compound & case & functional & remark & result \\
\hline
α-cristobalite SiO2(101) with 2.4 OSiMe3 and 2.4 OH per nm² & Sn atom (in a molecule with no bond to the surface; bonded to 4 N) of intact adsorbed Sn(NMe2)4, coverage 0.61 per nm² & PBEsol ΔSCF on r2SCAN+rVV10 geometries & not checked against measurements; one of several forms of this termination; at best metastable, as a reacted form is lower & ΔE$_B$(Sn 3d5/2) relative to Sn bonded to 4 N in gas-phase TDMASn -0.32 eV \\
bare Co(0001) & Sn atom (bonded to 3 Co of the surface) of reacted SnCl4 (split into Sn (on Co) and 4 × Cl (on Co)), coverage 1.19 per nm² & PBEsol ΔSCF on r2SCAN+rVV10 geometries & not checked against measurements; other products may be lower & XPS chemical shift of Sn 3d5/2 vs. Sn bonded to 4 Cl in SnCl$_4$(g) (adsorbate-free surface work function added) -4.86 eV \\